Calculated properties

| formula | case | theory | remark | reaction energy (electronic) [eV] | Gibbs reaction energy at 200 °C, all gases at 1 bar each [eV] | Gibbs reaction energy at 300 °C, all gases at 1 bar each [eV] | Gibbs reaction energy at 400 °C, all gases at 1 bar each [eV] |
|---|---|---|---|---|---|---|---|
| reaction TiCl4(g) + 11/2 SiH4(g) → TiSi2(s) + 1/2 SiCl2(g) + 3 SiH3Cl(g) + 13/2 H2(g) | - | r2SCAN+rVV10//rev-vdW-DF2 | this method missed its lab check, putting depositions too far uphill | 0.68 | -1.34 | -1.72 | -2.12 |
| the reaction Ru(tmm)(CO)3(g) + Al(C2H5)3(g) → RuAl(s) + 5/2 CH3CCH(g) + 5/4 C2H4(g) + 3 CO(g) + 3 H2(g) | tmm: trimethylenemethane | r2SCAN+rVV10//rev-vdW-DF2 | this method missed its lab check, putting depositions too far uphill | 7.93 | 1.82 | 0.74 | -0.33 |
| the reaction MoO2Cl2(g) + 3/2 H2(g) + NH3(g) → MoN(s) + 2 HCl(g) + 2 H2O(g) | - | rev-vdW-DF2 | this method missed its lab check, putting depositions too far uphill | 0.21 | 0.00 | -0.06 | -0.11 |
| reaction TiI4(g) + 1/2 Si2Cl6(g) + 7/2 H2(g) → TiSi(s) + 3 HCl(g) + 4 HI(g) | - | optB88-vdW//rev-vdW-DF2 | this method missed its lab check, putting depositions too far uphill | 5.61 | 4.09 | 3.80 | 3.51 |
| net reaction Rh(CH2CHCH2)(CO)2 (gas) + 3 O2 (gas) ⟶ Rh (solid) + 3 CO2 (gas) + 2 CO (gas) + 5/2 H2 (gas) | - | r2SCAN+rVV10//rev-vdW-DF2 | this method missed its lab check, putting depositions too far uphill | -10.40 | -12.75 | -13.15 | -13.55 |
| the reaction Ru(PhEt)(chd)(g) + 1/2 O2(g) → Ru(s) + PhEt(g) + C6H6(g) + H2O(g) | PhEt: ethylbenzene, chd: 1,3-cyclohexadiene | optB88-vdW//rev-vdW-DF2 | this method missed its lab check, putting depositions too far uphill | -3.49 | -4.74 | -4.99 | -5.23 |
| the reaction Ni(EtCp)2(g) + 28 N2O(g) → Ni(s) + 14 CO2(g) + 9 H2(g) + 28 N2(g) | - | RPBE//rev-vdW-DF2 | this method missed its lab check, putting depositions too far uphill | -65.90 | -83.24 | -86.26 | -89.35 |
| reaction 7 [Al(CH3)2Cl]2(g) + ZrF4(g) → ZrAl3(s) + 7 Al(CH3)Cl2(g) + 4 AlF(g) + 21 CH3(g) | - | rev-vdW-DF2 | this method missed its lab check, putting depositions too far uphill | 52.50 | 33.06 | 29.53 | 26.04 |
| reaction Cu(P(CH3)3)Cp(g) + 17/2 H2O2(g) → Cu(s) + P(CH3)3(g) + CO2(g) + 4 CO(g) + 11 H2O(g) | - | optB88-vdW//rev-vdW-DF2 | this method missed its lab check, putting depositions too far uphill | -22.82 | -28.39 | -29.46 | -30.50 |
| reaction WCl5(g) + 5/4 N2H4(g) → W(s) + 5/4 N2(g) + 5 HCl(g), per W atom deposited | - | r2SCAN+rVV10//rev-vdW-DF2 | this method missed its lab check, putting depositions too far uphill | 0.68 | -2.41 | -2.92 | -3.45 |
| reaction Pt(CH3)2(cod)(g) + 25/4 O2(g) → Pt(s) + 10 CO(g) + 13/2 H2(g) + 5/2 H2O(g) | cod: 1,5-cyclooctadiene | r2SCAN+rVV10//rev-vdW-DF2 | this method missed its lab check, putting depositions too far uphill | -11.38 | -21.25 | -22.97 | -24.69 |
| the reaction Ni(EtCp)2(g) + SiCl4(g) + H2(g) → NiSi(s) + 2 cyclo[C(CHCH3)CHCHCHCH](g) + 4 HCl(g) | - | r2SCAN+rVV10//rev-vdW-DF2 | this method missed its lab check, putting depositions too far uphill | 4.24 | 1.76 | 1.30 | 0.84 |
| reaction ZrI4(gas) + 4 SiH3N(CH3)2(gas) ⟶ ZrSi2(solid) + 4 CH3NCH2(gas) + 2 SiI2(gas) + 8 H2(gas) | - | RPBE//rev-vdW-DF2 | this method missed its lab check, putting depositions too far uphill | 7.87 | 1.42 | 0.29 | -0.86 |
| the reaction 3/2 [Al(N(CH3)2)3]2(g) + 2 Ni(CO)4(g) → Ni2Al3(s) + 9 CH3NCH2(g) + 8 CO(g) + 9/2 H2(g) | - | RPBE//rev-vdW-DF2 | this method missed its lab check, putting depositions too far uphill | 14.10 | -0.82 | -3.49 | -6.16 |
| the reaction 2 Ni(CH2CHCH2)Cp(g) + 2 SiHCl3(g) → Ni2Si(s) + 2 CpH(g) + SiCl2(g) + 3 C2H2(g) + 4 HCl(g) | - | r2SCAN+rVV10//rev-vdW-DF2 | this method missed its lab check, putting depositions too far uphill | 9.81 | 4.95 | 4.05 | 3.16 |
| 1:3:6 reaction of gaseous HfF4, SiCl4 and H2 yielding one formula unit of solid HfSi plus 2 SiF2(g) and 12 HCl(g) | - | RPBE//rev-vdW-DF2 | this method missed its lab check, putting depositions too far uphill | 11.36 | 8.07 | 7.39 | 6.73 |
| the reaction Ni(EtCp)2(g) + Al(CH3)3(g) → NiAl(s) + 2 cyclo[C(CHCH3)CHCHCHCH](g) + 3/2 C2H4(g) + 5/2 H2(g) | - | r2SCAN+rVV10//rev-vdW-DF2 | this method missed its lab check, putting depositions too far uphill | 2.47 | -0.38 | -0.86 | -1.35 |
| reaction MoO2I2(g) + 2 NH3(g) → Mo(s) + H2(g) + I2(g) + N2(g) + 2 H2O(g) | - | r2SCAN+rVV10//rev-vdW-DF2 | this method missed its lab check, putting depositions too far uphill | 2.49 | 1.07 | 0.83 | 0.59 |
| reaction 7/2 W(s) + SiH(CH3)3(g) → 1/2 WSi2(s) + 3 WC(s) + 5 H2(g) | - | optB88-vdW//rev-vdW-DF2 | not checked against measurements | 0.62 | -2.13 | -2.52 | -2.91 |
| reaction MoF5(g) + 13/4 SiH3N(CH3)2(g) → MoSi2(s) + 5/4 SiF4(g) + 13/4 HN(CH3)2(g) + 13/4 H2(g) | - | r2SCAN+rVV10//rev-vdW-DF2 | this method missed its lab check, putting depositions too far uphill | -7.07 | -8.44 | -8.74 | -9.05 |
| the reaction Co(EtCp)2(g) + 2 SiCl4(g) + 9 H2(g) → CoSi2(s) + 7 C2H4(g) + 8 HCl(g) | - | optB88-vdW//rev-vdW-DF2 | this method missed its lab check, putting depositions too far uphill | 6.77 | 4.06 | 3.38 | 2.74 |
| reaction Ir(EtCp)(chd)(g) + 3/4 O2(g) → Ir(s) + cyclo[C(CHCH3)CHCHCHCH](g) + C6H6(g) + 3/2 H2O(g) | chd: 1,3-cyclohexadiene | r2SCAN+rVV10//rev-vdW-DF2 | this method missed its lab check, putting depositions too far uphill | -3.01 | -4.51 | -4.81 | -5.10 |